DFT results

LAK on r2SCAN geometries gives a Ga atom (bonded to 4 O at 1.79 to 1.89 Å) in low-density amorphous structure of InGaZnO$_4$ at 5.24 grams per cubic centimetre (pristine structure from quench run 4) (remark: such values missed their lab check; a learned potential made the glass) a ⁷¹Ga QCC (C_Q) of 15.6 MHz.
HSE06 on r2SCAN geometries gives a Ga atom (bonded to 4 O at 1.82 to 1.89 Å) (the higher in coupling of 2 such) in glassy Ga$_2$O$_3$ (pristine structure from quench run 3) (remark: such values missed their lab check; a learned potential made the glass) a ⁷¹Ga QCC (C_Q) of 25.0 MHz.